Calculated properties

* GeTeSe (Pmm2): r2SCAN+rVV10 Te 5p-band center vs. E_F (occupied states) -3.15 eV, occupation n_4p per Se atom 4.4, Se 4p-band center vs. E_F (occupied states) -3.48 eV
* AuCs₄F (No. 63): r2SCAN E_form -1.02 eV atom⁻¹
* Y2AgAu3Ga4 (P-4m2): r2SCAN density of states at the Fermi energy 0.43 per eV per atom
* Hf₄SiC₂P (No. 187): r2SCAN real relative permittivity (n² − k²) at 633 nm -3.5, optical dielectric constant (imaginary part, 633 nm) 23
* Ba5Re3O15Br (P63cm): HSE06 theoretical E_g^dir 4.05 eV, bandgap calculated with spin–orbit coupling (SOC) 3.95 eV, theoretical lowest direct bandgap including spin-orbit interaction 3.95 eV
* C₁₂H₁₃N₃S (No. 2): r2SCAN+rVV10 effective hole mass 3° away from the [011] direction 6.0 m_0, hole mass 8° off the bc-plane normal 35 m_0
* HgAgTlF₆ (No. 102): HSE06 theoretical band gap E_g 1.19 eV
* Mg2InVO6 (R3): r2SCAN principal EFG component V_zz at the In site 12.8 ×10²¹ V/m², EFG asymmetry (In) 0.00, In quadrupolar coupling magnitude 239 MHz, highest nuclear quadrupole resonance frequency of indium 39.8 MHz, principal EFG component V_zz at the V site 2.34 ×10²¹ V/m², EFG asymmetry (V) 0.00
* BaFe(PO4)F2 (P21/c): r2SCAN+U mean atoms-in-molecules (AIM) basin volume for Ba 23.4 Å^3, mean atoms-in-molecules (AIM) basin volume for Fe 7.3 Å^3, mean atoms-in-molecules (AIM) basin volume for P 2.8 Å^3, mean atoms-in-molecules (AIM) basin volume for O 14.6 Å^3, mean atoms-in-molecules (AIM) basin volume for F 12.9 Å^3
* Co₆FeGe₃ (No. 11): r2SCAN mean atoms-in-molecules (AIM) basin volume for Fe 10.6 Å^3, mean atoms-in-molecules (AIM) basin volume for Co 11.2 Å^3, mean atoms-in-molecules (AIM) basin volume for Ge 13.1 Å^3
* Cs2TlAs (Amm2): r2SCAN+rVV10 electron density-of-states effective mass 1.5 m_0, N_C (300 K) 4.6e+19 cm⁻³, energy of the next conduction band above the lowest one 1.33 eV, hole effective mass 2.3 m_0, valence band DOS mass 3.9 m_0, effective DOS N_v (T = 300 K) 2e+20 cm⁻³
* MnRbSb (No. 129): r2SCAN+rVV10 occupation n_5p per Sb atom 4.6, centre of gravity of the occupied Sb 5p states with respect to the top of the valence band -1.88 eV
* Pd6ZnSb (P4/mmm), 121Sb Mössbauer spectrum: r2SCAN Sb isomer shift δ (vs. InSb) 0.46 mm/s, signed quadrupole coupling constant (QCC) of Sb -0.36 mm/s, principal EFG component V_zz at the Sb site 0.82 ×10²¹ V/m², EFG asymmetry (Sb) 0.00
* AgRu₃La₆ (No. 11), 99Ru Mössbauer parameters: r2SCAN mean isomer shift δ with respect to metallic ruthenium 0.33 mm/s
* C₁₀H₁₈O₆ (No. 14): r2SCAN+rVV10 C46 -2.2 GPa
* Zr2Mn3Ni (R-3m): r2SCAN mean atoms-in-molecules (AIM) basin volume for Zr 15.9 Å^3, mean atoms-in-molecules (AIM) basin volume for Mn 15.7 Å^3, mean atoms-in-molecules (AIM) basin volume for Ni 16.9 Å^3
* CdCaAsH (No. 166): r2SCAN m_e* in the ab plane 0.59 m_0, electron effective mass along the c axis 0.55 m_0
* Ga₂Pd₂Ba (No. 15): r2SCAN cell volume per atom 22.3 Å^3/atom
* RuCoZrSi₂ (No. 119): r2SCAN real relative permittivity (n² − k²) at 633 nm -0.82, optical dielectric constant (imaginary part, 633 nm) 17
* Li₂TeO₃ (No. 15): r2SCAN+rVV10 m_e* 2.10 m_0
* Sn₅Ca (No. 191): r2SCAN unscreened free-carrier plasma energy ħω_p 6.98 eV, unscreened plasma energy (minimum over polarisation directions) 5.35 eV, lowest plasmon energy ħω_pl 13.02 eV, negative of the ratio of the real to the imaginary part of the permittivity at 633 nm 1.1, fraction of incident sunlight absorbed by an opaque specimen 20 %, daylight transmission at 10 nm thickness 14 %
* In₃Pd₂Sr (No. 12): r2SCAN nearest-neighbour bond length d(Pd–In) 2.65 angstrom, nearest-neighbour bond length d(Sr–Pd) 3.38 angstrom
* Pu₂H₃Cl (No. 164): HSE06 theoretical E_g^dir 1.11 eV
* AlZrSc₂ (No. 139): r2SCAN ρλ product along the least favorable axis 24.8 ×10⁻¹⁶ Ω m²